First-principles data

[r2SCAN shifted to the HSE06 gap] BaGd2PtO5 [P4/mbm]: n(0) = 2.23, optical dielectric constant = 4.97, n(589 nm) = 2.29, long-wavelength refractive-index anisotropy = 0.044, birefringence at 589 nm = 0.055, Abbe value = 26